DFT results

According to TASK, an O vacancy near the amorphous-Al2O3/bixbyite-In2O3(001) interface (4.7 Å from interface 1, on the bixbyite In2O3 side) (remark: one site in one model; shallow levels aren't counted) has a stable defect charge at E_F = 0, with E_F measured from the VBM of bixbyite In2O3 of 2 e and a most stable charge state for E_F at the bixbyite In2O3 CBM of 0.00 e.